First-principles data

We ran r2SCAN meta-GGA on cubic Tl<sub>2</sub>CeNpO<sub>6</sub> (Fm-3m) and found that its electron density of states mass is 38 m_e, its effective density of conduction states at 300 K is 5.9e+21 per cm³, its distance to the next conduction band of its spin is 0.00 eV, its hole mass is 10 m_e, its hole density of states mass is 13 m_e and its effective density of valence states at 300 K is 1.2e+21 per cm³.

When tetragonal Hf<sub>2</sub>Nb<sub>2</sub>Pd (I4/mmm) is calculated with r2SCAN meta-GGA, the shear modulus is 57.5 GPa, the Young's modulus is 153 GPa, the Poisson ratio is 0.33, the density is 11.6 g/cm³, the hydrostatic bulk modulus is 155 GPa and the universal anisotropy index is 0.00.